DFT results

ZnSc3InGa4TiO15 [C2] | DFT (r2SCAN) | incompressibility: 151 GPa
beta-PbO [Pbcm, #57] | r2SCAN+rVV10 | incompressibility: 29 GPa [experiment: bulk modulus = 22.7 GPa (massicot, single crystal, isothermal, single-crystal XRD compression)]
MoIr [P4/mmm] | DFT (r2SCAN) | incompressibility: 334 GPa
CuMg2AlSe4 [Pmn21, #31] | r2SCAN+rVV10 | incompressibility: 60 GPa
Cu3Hg3Be3Al2BTe12 [I-4] | DFT (r2SCAN) | incompressibility: 54 GPa
Ti8N7 [C2/m] | DFT (r2SCAN) | incompressibility: 258 GPa
Cu2MgSiSe4 [I-42m, #121] | DFT-PBEsol | incompressibility: 68 GPa
Sr3LaMnCrO8 [Amm2, #38] | r2SCAN+U | incompressibility: 147 GPa